Crystal & Space group & Case & Theory & Remark & Result & experimental value \\
\hline
rock-salt HfC & Fm-3m & - & DFT-PBE & - & length of lattice vector a 4.647 angstrom; density ρ 12.61 g/cc; average nearest-neighbor distance ⟨d_NN⟩ 2.323 angstrom; average distance between C and its 6 nearest neighbours 2.323 angstrom & a = 4.643 Å (NaCl type), density 12.7 g/cm³ (cubic) \\
In3Ga3Se2Te4 & Cm & nanosheet, number of layers: 1 & PBE+D3(BJ) & - & calculated direct band gap 1.421 eV & - \\
Rb2OsBr6(111) surface & Fm-3m & 17.9 Å slab & WC & doubtful: it includes the strain energy of another functional's geometry & surface energy 0.11 J m⁻² & - \\
MnS & R-3m & - & PBE0 & - & calculated largest E_g near the Fermi energy 3.524 eV; calculated energy of the lowest unoccupied state relative to the highest occupied state 3.524 eV; maximum local spin moment 4.384 μB & MnS (α, Fm-3m): ordered moment 5 μB (for Mn, low temperature, neutron diffraction) \\